DFT results

When a neutral vacancy on the Ir sublattice in La4IrPdTe2 (P2/m) (32-atom simulation cell, with respect to the elemental phases) is calculated with optB88-vdW (remark: doubtful: it includes the strain energy of another functional's geometry), the defect formation energy is 1.98 eV.
We ran r2SCAN+rVV10 on a La2CoAlO6(11-20) slab (R-3) (5.4 Å thick film) and found that its electron affinity (EA) is 4.79 eV.
When P substituting for N (next to 6 Nb) in TiNb2N3 (P-6m2) (1 in 12) is calculated with PBEsol, the substitution energy is 3.22 eV.
We ran PBEsol on a Cu2GaAsSe4(1 0 0) slab (I-42m) (11.4 Å thick film) and found that its work function φ is 5.46 eV.
We ran PET-MAD-S 1.6 (machine-learned potential) on Cd4HgS3Se2 (Imm2) (remark: without LO-TO splitting) and found that its maximum zone-center phonon frequency (no LO-TO splitting) is 276 cm⁻¹.
We ran HSE06 on a sheet of Hf4S4TeSe3 and found that its calculated band-gap energy is 1.26 eV.
When Cu at the Mo position in 2H-MoS2 (P63/mmc) (25% Cu-doped) is calculated with r2SCAN-L (remark: doubtful), the total spin moment ms of the cell is 0.128 μB and the largest local spin magnetic moment μ_spin is 0.034 μB.
We ran r2SCAN-L on Ru at the In position in CuAu-type CuInS2 (site fraction 1/8) and found that its total spin moment ms of the cell is 0.993 μB and its largest local spin magnetic moment μ_spin is 0.639 μB.
When PtCu2 (P-3m1) is calculated with r2SCAN, the E_form is -0.10 eV per atom.
When Sc3AgAu2Al3 (P31c) is calculated with PBEsol, the cell volume per atom is 18.1 Å³/atom.
We ran optB88-vdW on TaS2 (R-3m) and found that its electronic density of states near the Fermi level (within about 0.4 eV) is 0.483 states/eV per atom.
When In6GaP4As3 (P1) is calculated with PBEsol, the calculated HOMO-LUMO energy gap ΔEHL is 0.154 eV.
When Mn3Co2Pt2Ni5 (Pm) is calculated with PBEsol+DMFT, the long-time d-shell moment in the paramagnet (maximum over sites) is 3.596 μB and the maximum equal-time d-shell moment is 3.750 μB.
We ran r2SCAN on VMnCo2 (Fm-3m) and found that its electronic density of states near the Fermi level (within about 0.4 eV) is 0.572 states/eV per atom, its spin polarization near the Fermi level is 70.89 % and its largest local spin magnetic moment μ_spin is 3.440 μB.
When the (100) surface of AlBN2 (P-4m2) (4.2 Å film) is calculated with LAK, the VBM depth below vacuum is 5.57 eV.
We ran HSEsol on a MnFeS3(0 1 0) slab (P21/m) (8.1 Å thick film) and found that its net magnetic moment μ is 1.00 μB/atom.
When an Y3IrPd2Al3(10-10) slab (P-62m) (6.0 Å thick film) is calculated with PBEsol, the electronic density of states near the Fermi level (within about 0.2 eV) is 0.607 states/eV per atom.
When the (001) surface of C54 TiGe2 (Fddd) (4.4 Å film) is calculated with LDA (remark: doubtful: it includes the strain energy of another functional's geometry), the γ_surf is 1.69 J m⁻².
When Al at the Si position (next to 3 Co and 1 Ni) in TaCoNiSi3 (R3m) (site fraction 1/12) is calculated with HSE06, the substitution energy is 0.57 eV.
When a neutral vacancy on the Mo sublattice (site 1 of 2) in HfTiMo2N2 (Pm) (24-atom simulation cell, with respect to the elemental phases) is calculated with PBEsol, the defect formation energy is 2.53 eV.
When Tl at the Rb position in Rb2LiInF6 (Fm-3m) (site fraction 1/8) is calculated with HSE06, the substitution energy is 2.28 eV.
When undoped ZnS (4H, P63mc) is measured, the band gap is 3.85 eV. When Sn at the Zn position (site 2 of 2) in 4H-ZnS (P63mc) (site fraction 1/16) is calculated with HISS, the calculated largest gap near EF is 1.994 eV and the calculated HOMO-LUMO energy gap ΔEHL is 1.994 eV.
When a RbKCdO2(1 1 0) slab (I4mm) (8.5 Å thick film) is calculated with HSE06, the calculated lowest direct band-gap energy E_dir is 3.062 eV.
When Pd2Sn3 (P63/mmc) is calculated with r2SCAN+SOC, the E_form is -0.40 eV per atom.
We ran LDA on the (110) surface of Hf2ZnIn (P4/mmm) (8.5 Å film) and found that its electronic density of states near the Fermi level (within about 0.2 eV) is 0.892 states/eV per atom.
When SrY2Ni4Ga2 (C2/m) is calculated with r2SCAN, the electronic density of states near the Fermi level (within about 0.4 eV) is 0.623 states/eV per atom.
When a neutral vacancy on the Bi sublattice (site 2 of 2) in RuAgBi2O6 (R3) (supercell of 30 atoms) is calculated with PBEsol+DMFT, the long-time d-shell moment in the paramagnet (maximum over sites) is 1.696 μB and the maximum equal-time d-shell moment is 2.250 μB.
We ran HISS on a neutral Pt vacancy in CaLa2Pt2 (P4/mbm) (30-atom cell) and found that its electronic density of states near the Fermi level (within about 0.4 eV) is 0.678 states/eV per atom.
When CaPtGe (P213) is calculated with PBEsol, the electronic density of states near the Fermi level (within about 0.4 eV) is 0.326 states/eV per atom.
When substitutional Co in fcc Rh (site fraction 1/27) is calculated with r2SCAN, the electronic density of states near the Fermi level (within about 0.4 eV) is 1.336 states/eV per atom, the spin polarization near the Fermi level is 4.76 %, the total spin moment ms of the cell is 3.581 μB and the largest local spin magnetic moment μ_spin is 2.204 μB.
When a K3NiO2(1 0 0) slab (P42/mnm) (9.0 Å thick film) is calculated with r2SCAN, the electron affinity (EA) is 1.57 eV.
When a neutral Si vacancy in HfTiSi (Pnma) (24-atom cell, from the pure elements) is calculated with TM (remark: doubtful: it includes the strain energy of another functional's geometry), the defect formation energy is 4.08 eV.